{"formula": "underdense amorphous InGaZnO4 of density 4.75 g/cm³", "case": "In atom (with a share of the trapped electrons; neighbours O at 2.14, 2.30 and 2.44 Å; nearest metal Zn at 3.24 Å; 3.88 Å from the defect) at interstitial H (charge -1; as a hydroxyl; nearest metals Ga at 2.3 Å, Zn at 2.5 Å, Ga at 2.7 Å, Ga at 2.8 Å and Zn at 3.0 Å)", "xc": "r2SCAN ΔSCF", "remark": "not checked against measurements; a learned potential made the glass; it may ionize in a larger cell; metals trap two of the electrons, and in HSE06 such forms are almost never as stable as charge +1; includes a lasting rearrangement of the glass; without the cell's charged background, about 0.2 eV higher per unit of positive charge", "core-level In 3d binding-energy shift (relative to its element's mean in the defect-free film) [eV]": -1.20}